DFT results

Formula; Space group; Case; Functional; Remark; Result
monoclinic GaAlIn₂S₂Se₂; Pm; -; r²SCAN+rVV10; doubtful: it includes the strain energy of another functional's geometry; enthalpy of formation -0.73 eV/atom
NbRuPt2; P4/mmm; -; DFT (LDA); -; calculated bandgap 0.00 eV
orthorhombic La-Co-Pd compound LaCo₃Pd₂; Cmmm; -; hybrid DFT (HSE06); doubtful: the cells may be in different spin or electronic states, so their differences needn't come from the stated change; magnetic moment per atom 0.95 Bohr magnetons per atom
monoclinic rubidium tin zinc telluride (Rb₂SnZn₂Te₄); C2/m; -; r²SCAN+SOC; doubtful; m_e* 0.37 mₑ
monoclinic beryllium zinc cadmium sulfide (Be₂ZnCdS₄); Pm; -; DFT (LDA); -; m_e* 0.26 mₑ
rhombohedral Hf-Ti-Rh compound Hf₂Ti₃Rh; R-3m; -; OFR2; -; enthalpy of formation -0.34 eV/atom
orthorhombic W-Nb-Mo compound WNb₂Mo₃; Cmmm; -; DFT (PBEsol); -; room-temperature resistivity 5.4 μΩ cm
cubic Ti-In compound Ti₃In; Pm-3n; -; DFT (PBEsol); -; enthalpy of formation -0.18 eV/atom
orthorhombic Bi₂Mg₄AsPO₁₂; Amm2; -; r²SCAN+D3(BJ); -; calculated lowest direct bandgap 4.175 eV
orthorhombic Ta-W-Nb-Mo compound Ta₃W₆NbMo₂; Immm; -; DFT (PBEsol); -; V/N 16.1 Å³ per atom
orthorhombic WGe₅C₆; C222; under an applied pressure of 6 GPa; DFT (r2SCAN); without LO-TO splitting; ω_max(Γ) 794 cm-1
tetragonal Ca₂LiAsO; P4/mmm; -; DFT (PBEsol); without LO-TO splitting; ω_max(Γ) 430 cm-1